1. tetragonal WGeSi [I4mm]: r²SCAN (remark: doubtful: it includes the strain energy of another functional's geometry) enthalpy of formation -0.1 eV per atom
2. orthorhombic SrPbZrTiO6 [Pmm2]: GGA-PBE enthalpy of formation -2.8 eV per atom
3. triclinic SbAsP2 [P1]: PBE+D3(BJ) enthalpy of formation 0.1 eV per atom
4. GaAlS3 [Cc]: r²SCAN enthalpy of formation -1.0 eV per atom